compound & system & method & result \\
\hline
bare TiO$_{2}$ anatase (101) surface & C atom (bonded to H, O and 2 C) of intact adsorbed iPrOH, adsorbed at a surface density of 0.86 × 10¹⁴ per cm² & r2SCAN+rVV10 & C-H bond distance 1.09 Å; C-O bond distance 1.46 Å; carbon–carbon bond length 1.51 Å; z coordinate relative to the highest non-hydrogen atom of the slab without adsorbate 2.2 Å \\
rearranged form of bare monoclinic HfO2(001), then modified (added HCl: 2.8 per nm²) & recoil ejection of HfCl from the surface, 17.85 eV recoil of HfCl as a whole along the outward surface normal, 5 Hf-O bonds to the surface, Hf 2.05 Å below the highest atom, 1.06 nm² cell, 0 K, single trajectory, departing fragment = kicked atoms plus any ligands still attached, minus any atoms that broke away & r2SCAN molecular dynamics & retarding force on the leaving fragment at 13.3 fs 4.28 eV/Å; retarding force on the leaving fragment at 26.8 fs 3.92 eV/Å; retarding force on the leaving fragment at 41.8 fs 4.25 eV/Å; retarding force on the leaving fragment at 56.8 fs 4.76 eV/Å; retarding force on the leaving fragment at 74.8 fs 5.29 eV/Å; retarding force on the leaving fragment at 95.8 fs 4.59 eV/Å \\